## the gas-phase oxidative addition Ir(Me-amd)(CO)2 + H2O → IrH(Me-amd)(OH)(CO)2, Me-amd: N,N'-dimethylacetamidinate
ωB97X-D3(BJ) results
d(O–H) of the broken bond in the product: 2.60 Å
MBO(O···H) for the cleaved bond in the product: 0.00
d(Ir–O) of the new bond in the product: 2.02 Å
MBO of the newly formed Ir–O bond in the product: 0.75
d(Ir–H) of the new bond in the product: 1.60 Å
MBO of the newly formed Ir–H bond in the product: 0.87